DFT results

Within PBE+D3(BJ), ordered TiSnS3.5Se0.5 (P3m1) (-1.6% uniaxial strain along [1-100]) is found to have an avg. transverse strain εT of 0.363 %. Within DFT-PBEsol, ordered In0.5Ga0.5AlO3 (R3) (+1.5% uniaxial strain along [11-20]) is found to have an avg. transverse strain εT of -0.418 %. Within DFT-PBEsol, tetragonal spinel zinc manganite (-1.2% uniaxial strain along [001]) (remark: not the ground state) is found to have an avg. transverse strain εT of 0.346 %. hexagonal GST (+1% uniaxial strain along [1-100]) was studied in rev-vdW-DF2, where its avg. transverse strain εT equals -0.292 %. Within DFT-PBE, Fe3TeO6 (R3) (+1.5% uniaxial strain along [0001]) is found to have an avg. transverse strain εT of -0.591 %. ReTiW2S8 (P3m1) (+1% uniaxial strain along [11-20]) was studied in PBE+D3(BJ), where its avg. transverse strain εT equals -0.235 %. Within DFT-PBEsol, Ni3Co3Fe2 (P4mm) (-1.5% uniaxial strain along [110]) is found to have an avg. transverse strain εT of 0.430 %. Within DFT-PBEsol, In2NP (P3m1) (-0.8% uniaxial strain along [1-100]) is found to have an avg. transverse strain εT of 0.261 %. Ge3Si11 (R3m) (+1% uniaxial strain along [0001]) was studied in DFT-PBEsol, where its avg. transverse strain εT equals -0.170 %. Within DFT-r2SCAN, V5B2Si T2 phase (+2% uniaxial strain along [001]) is found to have an avg. transverse strain εT of -0.382 %. Within DFT-PBEsol, RbNaCO3 (P3m1) (-0.5% uniaxial strain along [0001]) is found to have an avg. transverse strain εT of 0.084 %. Within PBE+D3(BJ), ReMo3S5Se3 (P3m1) (+1% uniaxial strain along [1-100]) is found to have an avg. transverse strain εT of -0.206 %.